Compound  Symmetry  Functional  Formation energy [eV/atom]
trigonal Sc-Cu-Ga compound Sc2CuGa3  P3m1, no. 156  r2SCAN+SOC  -0.64
hexagonal Sc-Nb-Zn compound ScNb2Zn6  P6/mmm, no. 191  TM  -0.16
trigonal Ni-Au-In compound Ni2AuIn2  P3m1, no. 156  PBEsol  -0.17
hexagonal Pt3Ir3GeSi2  P-62m, no. 189  r2SCAN+SOC  -0.22